Simulation summary

Formula; Symmetry; Functional; Density of states within about 0.2 eV of the Fermi level [states/eV per atom]
α-tin; -; r²SCAN; 0.032
orthorhombic BN2Sb; Pmmn, orthorhombic; DFT-LDA; 0.279